Simulation summary

* BaLaAgSe3 (Cmcm, no. 63), (011) face, outermost layer Ag, subsurface Se, from the bulk band edges: hybrid DFT (HSE06) VBM depth below vacuum 5.89 eV
* Tb2Cu2In (P4/mbm, no. 127), (100) face, outermost layer Tb, subsurface Cu: DFT (r2SCAN) out-of-plane displacement of outer terbium atoms (positive away from the slab centre) -0.17 Å
* Zn2TeSe (R3m), interstitial H: r²SCAN+rVV10 with HSE06 band edges full width at half maximum of the emission band at 300 K for electron capture at charge 0 0.42 eV
* ZnInPS (R3m, no. 160), sulfur vacancy (V_S), growth conditions most conducive to defect formation: r²SCAN with HSE06 band edges (remark: further charges may be stable) defect formation energy ΔHD,q (q = +2, EF = EV) 0.04 eV, defect formation energy ΔHD,q (q = +1, EF = EV) 0.79 eV, defect formation energy ΔHD,q (q = 0, EF = EV) 1.26 eV, defect formation energy ΔHD,q (q = -1, EF = EV) 3.02 eV, defect formation energy ΔHD,q (q = -2, EF = EV) 4.88 eV
* Te2O3F2 (P-1, no. 2), (001) face, outermost layer F, subsurface OF: r²SCAN+rVV10 surface formation energy 0.30 J/m^2
* Ag3AuF12 (P-1, no. 2), (010) face, outermost layer 2 F, subsurface 2 F and F and, on the other side, outermost layer Ag2F2, subsurface 2 F: DFT (r2SCAN) (remark: The work function lies outside the usual range, so it may be wrong) γ_avg 0.61 J/m^2, isotropic part of the mean tensile surface stress 0.0 N/m
* Cd8Te7Se (F-43m, no. 216), (210) face, outermost layer Cd (out of 3 Cd), subsurface Cd and, on the other side, outermost layer 2 Cd (out of 3 Cd), subsurface Te3Se: r²SCAN+rVV10 γ_avg 0.57 J/m^2, energy of filled surface states above the top of the valence band 0.44 eV, isotropic part of the mean tensile surface stress 0.2 N/m
* Nb2NiAl3 (P63/mmc), (10-11) surface, ending in half a plane of Nb over 2 Al and, on the other side, ending in half a plane of Nb over NbAl: DFT (r2SCAN) γ_avg 2.45 J/m^2, isotropic part of the mean tensile surface stress 1.9 N/m
* Co0.233Fe0.767Al (Pm-3m), random alloy: DFT (r2SCAN) formation enthalpy -0.26 eV atom⁻¹
* cubic boron arsenide (F-43m, no. 216), (100) face, outermost layer a half layer of As, subsurface B, from the bulk band edges: hybrid DFT (HSE06) CBM depth below vacuum 3.48 eV
* BiGeTe3 (P-31m), Te vacancy, in the growth that favours it most: r²SCAN+rVV10 with HSE06 band edges (remark: further charges may be stable) formation energy ΔEf with the Fermi level at the center of the bandgap 1.10 eV
* NiRhAs (P4/nmm, no. 129), (111) face, outermost layer As, subsurface Rh: DFT (r2SCAN) workfunction 4.92 eV